DFT results

1. amorphous InGaZnO4 with a low mass density of 5.53 g cm⁻³, O atom (bonded to 3 Ga; 3.86 Å from the defect) at interstitial H (charge +1; as a hydroxyl; nearest metals In at 2.6 Å, Ga at 2.6 Å, In at 3.0 Å, Ga at 3.0 Å and Zn at 3.5 Å): LAK on r2SCAN geometries (remark: such values missed their lab check; a learned potential made the glass; includes a lasting rearrangement of the glass) ¹⁷O quadrupolar coupling constant C_Q 4.45 MHz